PBEsol gives a neutral In vacancy (V_In) (site 2 of 3) in rhombohedral In3AlO6 [R3] (supercell of 40 atoms) an average displacement of first-nearest-neighbor atoms away from the defect site of 0.169 angstrom and a largest displacement of a host atom of 0.356 angstrom. MACE-MPA-0 (machine-learned potential) predicts that SbPbAsO6 [P312] has a lowest optical-branch frequency at the BZ center (negative for an imaginary mode) of 73.00 cm⁻¹. PBEsol predicts that monoclinic MgHfRe2Fe2 [Pm] has a magnetic moment per atom of 0.29 μ_B/atom. HSE06 predicts that monoclinic SnGe2O6 [C2] has a calculated band gap Eg of 4.26 eV. Measurements on Nb (Im-3m) find a mean surface energy of 2.1 J/m² (high temperature, printed temperature unit doubtful). SevenNet-0 (machine-learned potential) predicts that the (110) surface of Nb [Im-3m] (9.3 Å film) has a γ_surf of 2.41 J/m^2. WC predicts that a neutral Ga interstitial in wurtzite GaN [P63mc] (36-atom cell, N-rich) (remark: doubtful: it includes the strain energy of another functional's geometry) has a formation energy of 9.12 eV. PBEsol predicts that a neutral Co vacancy (V_Co) in tetragonal MnCoNi6 [P4/mmm] (supercell of 32 atoms) has a density of states N(E) averaged over approximately EF ± 0.4 eV of 1.169 states/eV per atom, a spin polarization near EF of -40.59 %, a total spin magnetic moment of the cell of 33.67 μB and a maximum local spin moment of 3.116 μB. MACE-MPA-0+D3(BJ) (machine-learned potential) predicts that rhombohedral In3Ga2P2As3 [R3m] has a K0 of 63 GPa. PBE gives Cd substituting for Y in EuY2Se4 [I-42d] (1 in 8) a total spin magnetic moment of the cell of 27 μB and a maximum local spin moment of 6.653 μB. r2SCAN gives substitutional Nb on the Ti site (Nb_Ti) in orthorhombic SrPbTi2O6 [Pmm2] (on 1 of 8 sublattice sites) a lattice parameter a of 3.927 angstrom, a lattice parameter b of 7.870 angstrom, a cell length c of 4.024 angstrom, an average of the 6 shortest interatomic distances from the doping site of 1.995 angstrom and a per-atom volume change ΔV/V0 of 0.520 %. revPBE+D3(BJ) gives a (001)-oriented NaCl-type LiBr surface (10.8 Å thick) an electron affinity (EA) of 1.53 eV. PBEsol gives a neutral Sn vacancy (V_Sn) in hexagonal TaSnS2 [P63/mmc] (32 atoms per supercell, pure elements as reference) a formation energy of 0.96 eV. vdW-DF gives a (010)-oriented monoclinic InGa2P2As surface [Cm] (6.0 Å thick) (remark: doubtful: it includes the strain energy of another functional's geometry) a γ_surf of 0.67 J/m^2. PBE predicts that a (0001) film of Co (around 14 angstroms thick, outermost cobalt swapped out for nickel) has an avg. NN distance rNN of 2.462 angstrom, a thickness between the outermost atoms of 12.01 angstrom and a nearest-neighbour distance from a substitution site to the rest of the slab of 2.459 angstrom. PET-OMat-S (machine-learned potential) predicts that a (001)-oriented monoclinic TiMoSi4 surface [P2/c] (8.9 Å thick) has a γ_surf of 1.86 J/m^2. PBE predicts that orthorhombic HfSnS4 [Imma] has a volumetric mass density of 4.885 g/cm^3, an avg. NN distance rNN of 2.569 angstrom, a lattice parameter a of 7.338 angstrom, a lattice parameter b of 7.423 angstrom, a cell length c of 10.62 angstrom and a Hf–neighbour distance averaged over the 6 closest atoms of 2.573 angstrom. r²SCAN+rVV10 gives a neutral S vacancy (V_S) (site 2 of 2) in trigonal Mo4S2Se3Te3 [P3m1] (supercell of 36 atoms) a calculated HOMO-LUMO energy gap ΔEHL of 0.000 eV. r2SCAN predicts that a (0001)-oriented ilmenite NiTiO3 surface [R-3] (18.1 Å thick) (remark: not the ground state; doubtful: it includes the strain energy of another functional's geometry) has a γ_surf of 1.94 J/m^2. PBEsol predicts that a (110)-oriented tetragonal CrZrN2 surface [P4/mmm] (4.4 Å thick) has a γ_surf of 1.32 J/m^2. WC predicts that the (110) surface of WGeSi [I4mm] (13.9 Å film) has a density of states N(E) averaged over approximately EF ± 0.2 eV of 0.575 states/eV per atom. BLYP gives rhombohedral CoNiTi2O6 [R3] (remark: not the ground state; doubtful: it includes the strain energy of another functional's geometry) a formation enthalpy of -2.24 eV/atom. As measured, MnNi3 (Pm-3m) has an ordered moment of 3.18 μB (for Mn, ordered alloy, average Mn moment). PBEsol gives L12 MnNi3 [Pm-3m] a density of states N(E) averaged over approximately EF ± 0.4 eV of 1.062 states/eV per atom, a spin polarization near EF of 4.97 % and a maximum local spin moment of 3.202 μB. PET-OMAD-S (machine-learned potential) predicts that tetragonal CuZnAl4 [I422] has a lowest optical-branch frequency at the BZ center (negative for an imaginary mode) of 113.8 cm⁻¹. PBEsol predicts that a (10-10)-oriented 4H-Ge surface (slab thickness 6.9 Å, H-passivated) has a surface energy γ relative to the bulk crystal and gas-phase H2 of 0.306 J/m^2. HSE06@PBE predicts that the (11-20) surface of MgZnO2 [P-6m2] (7.0 Å film) has an electron affinity (EA) of 3.17 eV. PBEsol gives a (010)-oriented orthorhombic CdIn surface [Cmmm] (11.8 Å thick) a vacuum work function of 4.07 eV. PET-OMat-S+D3(BJ) (machine-learned potential) gives a (100)-oriented monoclinic SiGeO4 surface [P21] (4.3 Å thick) a γ_surf of 0.58 J/m^2. PBEsol predicts that a (101)-oriented tetragonal KFe2As2 surface [I4/mmm] (7.2 Å thick) has a vacuum work function of 3.96 eV. LDA predicts that Si substituting for C in Hf3CN2 [P-3m1] (1 in 4) has a substitution energy of 4.27 eV. PBEsol predicts that orthorhombic IrWO5 [Amm2] has a formation enthalpy of -1.45 eV/atom. GLLB-SC predicts that monoclinic SnPtS2Se2 [Pm] has a direction-averaged hole mass mh (harmonic mean) of 0.330 m₀. PW91 predicts that rhombohedral Sc2GaAlO6 [R3] (remark: doubtful) has a direction-averaged hole mass mh (harmonic mean) of 1.087 m₀.